Computed values

Formula	Symmetry	Case	Functional	Remark	Result
Ba2Sr2SnS5	P1, #1	P1 ordered phase, 56% dissimilar pairs	WC	doubtful: it includes the strain energy of another functional's geometry	energy relative to the Cm order -9.440 meV/atom
IrPd5	C2/m, #12	lattice parameters set to IrNi5 values	PBEsol	-	mean distance to the nearest neighbour 2.496 Å; mean distance from the Pd site to its 12 nearest neighbours 2.504 Å
ordered PbGe0.75Sn0.25	Cmm2, #35	(100) in-plane biaxial strain of +3%	PBEsol	-	volume 33.3 Å³ per atom
ZrSn2S4Se2	Cm, #8	-	HSE06+D3	-	calculated smallest direct gap 1.919 eV
ordered W0.5Mo0.5Co	P4/mmm, #123	-	SevenNet-l3i5 (machine-learned potential)	-	volume 13.1 Å³ per atom
Sc5In4Ge	P4/mmm, #123	-	OFR2	-	density of states within about 0.2 eV of the Fermi level 0.996 states/eV per atom
Ba3CaGe2O9	P-3m1, #164	lattice parameters set to Ba3CaSn2O9 values	r2SCAN	-	density of states within about 0.4 eV of the Fermi level 0.749 states/eV per atom
Cd5Be3S7Te	Cm, #8	-	WC	-	hole mass (harmonic mean over directions) 0.490 m_e
Pb2SnSTe2	I4/mmm, #139	3 GPa	mBJ	-	calculated band gap 0.43 eV
C6H22N2O6P2	P21/c, #14	-	r2SCAN+rVV10	-	calculated smallest direct gap 7.021 eV
BaBi2HfO6	R3	-	r2SCAN	-	volume 16.2 Å³ per atom
C5H4N2O3Te2	P-1, #2	2 GPa	HSE06+D3	-	calculated band gap 2.14 eV
WSb2	I4/mcm, #140	-	PBEsol	-	volume 20.6 Å³ per atom
ZrNiSi	P63mc, #186	-	PET-OMat-S (machine-learned potential)	without LO-TO splitting	highest zone-center phonon 349 cm⁻¹
C8H8O2Te2	P-1, #2	-	r2SCAN+D3(BJ)	-	volume 11.5 Å³ per atom
MoPt2Co	Cmcm, #63	-	AM05	doubtful: it includes the strain energy of another functional's geometry	formation energy -0.22 eV per atom